First-principles data

- BrClCuLi (P3m1): DFT (PBE) electron band mass 0.31 m0
- rhombohedral Br₃Cr, 2D sheet, 2 layers thick: DFT-LDA maximum local spin moment 2.891 Bohr magnetons
- C₂GeSi₂Sn (112̄0) surface (P3m1), film thickness 5.3 Å: DFT (PBE) valence band maximum below the vacuum level 4.51 eV
- Fe-Co compound FeCo₆ (R3̄m), (112̄0) face, film thickness 4.9 Å: DFT (PBEsol) density of electronic states g(E) within roughly 0.2 eV on either side of the Fermi level 1.171 states/eV per atom, spin polarisation near the Fermi level -68.73 %, maximum local spin moment 2.894 Bohr magnetons
- Ti4C3N (R-3m), (11-20) surface, 7.6 Å film: DFT (PBE) electron work function 3.70 eV
- Na-Tl compound NaTl, (110) surface slab, ~8 Å thick, outermost Na replaced by Pb: DFT-LDA calculated band gap 0.00 eV
- Pt₃Ge₂ (platinum germanide) (Cmcm), (100) face, film thickness 5.3 Å: DFT (PBE) surface energy σ 1.06 J m⁻²
- AsP₄Sb₃ (P1): PBE+D3(BJ) bulk modulus B 35 GPa
- Re-Ru compound ReRu (R3̄m), (101̄0) face, film thickness 3.9 Å: DFT (PBEsol) density of electronic states g(E) within roughly 0.2 eV on either side of the Fermi level 1.320 states/eV per atom
- TiTaSi₄ (titanium tantalum silicide) (F222), V_Si⁰ defect (10-fold site), 36-atom host supercell, chemical potentials taken from the elemental phases: DFT (PBEsol) ΔEf 2.54 eV
- KO (potassium oxide) (P6̄2m), Cl_O defect (site 1 of 2), site fraction 1/18: DFT-LDA (remark: doubtful: it includes the strain energy of another functional's geometry) substitution energy 0.09 eV
- Zn6S5Se (P3m1): DFT (PBE) unit-cell edge length a 3.883 Å, cell length c 19.06 Å